Simulation summary

Q: What does RPBE//rev-vdW-DF2 give for the reaction AlH(N(CH3)2)2* → AlH(N(CH3)2)* + N(CH3)2* on Al-terminated Al3Ti(110)?
A: The energy barrier for the surface reaction from the adsorbed initial state is 0.94 eV and the transition-state energy relative to the gas-phase reactant is -0.56 eV.

Q: What does r2SCAN + SOC give for ScNi (Pm-3m) (remark: not checked against measurements)?
A: The product of bulk resistivity and electron mean free path, ρ₀λ, for constant mean free path is 7.19 ×10⁻¹⁶ Ω m².

Task: estimate the r2SCAN+rVV10 result for a freestanding ZrO2 membrane with (010) faces and 6 cation layers, derived from the centrosymmetric Pbcn polymorph (indexed on a 5.0 × 5.6 × 5.2 Å cell, bare) (remark: not checked against measurements; the Pbcn crystal isn't quite a minimum; the film left that phase as it relaxed, and what it became depends on the search).
Answer: mean d(M–O_2c) at the surface 2.03 Å, average Bader charge of 2-fold coordinated surface O -1.27 e, mean d(M–O_4c) at the surface 2.26 Å and average Bader charge of 4-fold coordinated surface O -1.34 e

Q: What does r²SCAN give for tetragonal Pt5SnP (No. 123) (r2SCAN structure) (remark: the lattice has imaginary phonons at 295 K in one or more functionals)?
A: The ballistic-limit conductance per cross-sectional area, current crossing the (001) plane is 0.498 ×10¹⁵ S/m², the ballistic-limit conductance per cross-sectional area, current crossing the (100) plane is 0.369 ×10¹⁵ S/m², the ballistic-limit conductance per cross-sectional area, current crossing the (110) plane is 0.406 ×10¹⁵ S/m², the ballistic-limit conductance per cross-sectional area, current crossing the (101) plane is 0.432 ×10¹⁵ S/m² and the ballistic-limit conductance per cross-sectional area, current crossing the (111) plane is 0.428 ×10¹⁵ S/m².

Q: What does one-shot HSE06 on r2SCAN+rVV10 orbitals and geometries give for a freestanding Hf0.5Zr0.5O2 membrane with (110) faces and 4 cation layers, derived from the tetragonal P42/nmc polymorph (indexed on a 3.6 × 3.6 × 5.2 Å cell, Hf and Zr in alternate planes, with 2 × (O replaced by 2 F) on each face per 26 Å² cell) (remark: not checked against measurements)?
A: The ΔE_bulk of the parent phase relative to the m-phase (P21/c) is 125.9 meV per cation.

Q: What does RPBE//r2SCAN+rVV10 give for the etch step *OH + *OH → *O + H2O(g) (H2O forming from OH and a neighbouring OH; once the site has reacted with 2 HCl) on adsorbate-free anatase TiO2(101) (1.16 nm² cell) (remark: not checked against measurements)?
A: The energy change on desorption of the gaseous product is 0.14 eV.

Q: What does LAK on r2SCAN geometries give for an O atom (bonded to 1 Ga and 2 Zn; 3.42 Å from the defect) at an O vacancy (charge +2; the missing O was bonded to 4 Zn; nearest metals Zn at 2.4 Å, Zn at 2.5 Å, Zn at 2.5 Å, Zn at 2.7 Å and Zn at 3.6 Å) in amorphous Ga-Zn-O with Ga:Zn = 1:5 (remark: such values missed their lab check; a learned potential made the glass)?
A: The oxygen-17 quadrupolar coupling C_Q is 4.48 MHz.

Task: estimate the r2SCAN+rVV10 result for antipolar orthorhombic (Pbca) Hf0.5Zr0.5O2 doped with 3.12 cat.% Mg, charge-compensated by oxygen vacancies on 1.56% of the O sites (clamped to the polar phase's (111) plane at -3% biaxial strain, in its own lowest orientation, one quasi-random Zr16Hf15MgO63 cell) (remark: not checked against measurements).
Answer: shortest edge length of the pseudo-cubic unit cell 4.968 Å, intermediate axis length of the pseudocubic unit cell 5.029 Å and long-axis lattice parameter of the pseudocubic cell 5.177 Å